formula & system & theory & remark & result \\
\hline
the aqueous cleavage of the Ge-O bond of Ge(OH)3-OSiH3 (a cluster model of SiGe's oxide) by HF2⁻ with NH4⁺ & 3 further explicit waters, etchant at 1 mol/L, its parts already together, associative path & LC-ωPBE-D3(BJ)/SMD//B3LYP-D4 & this method missed its lab check; the change with temperature is unreliable; the vibrations don't confirm a saddle & log10 of the per-bond transition state theory rate in s⁻¹ at 80 °C with 1 M preformed etchant complex 6.1 \\
reaction in which H₂O₂ in water oxidizes the germanium–silicon bond of the SiGe model cluster Ge(SiH₃)₂F-SiH₃ & multistep oxidation in 1 M etchant with 3 extra explicit solvent waters & ωB97M-V/C-PCM//B3LYP-D4 & this method missed its lab check; the change with temperature is unreliable; ωB97M-V's barriers for Ge and SiGe are far above those from measured etch rates & log₁₀(k_TST/s⁻¹) per bond (80 °C, [etchant] = 1 M) -5.0 \\
the aqueous cleavage of the Si-Si bond of Si(SiH3)(CH3)(OH)-SiH3 (a cluster model of silicon with carbon) by HF2⁻ & 3 further explicit waters, etchant at 1 mol/L, associative path & ωB97M-V/C-PCM//B3LYP-D4 & this method missed its lab check; the change with temperature is unreliable & log₁₀(k_TST/s⁻¹) per bond (80 °C, [etchant] = 1 M) 1.7 \\
Si–N bond-breaking reaction between HF and Si(NH₂)₂F-NHSiH₃ (silicon nitride in the cluster approximation) under aqueous conditions & no further explicit waters, etchant at 1 mol/L, associative path & DLPNO-CCSD(T)/CBS//B3LYP-D4 plus ωB97M-V/SMD solvation & this method missed its lab check; the change with temperature is unreliable; probably overstates the barrier, as another protonated group would leave first; ωB97M-V's Si-N barriers are far below those from measured etch rates & log₁₀(k_TST/s⁻¹) per bond (80 °C, [etchant] = 1 M) -6.9 \\